Computed values

The neutral As vacancy (VAs) in Y4GaAsS2 (space group No. 10) (supercell size: 32 atoms) was studied in HISS, where its electronic DOS in a window of about ±0.4 eV centered on the Fermi energy equals 0.243 states/eV per atom.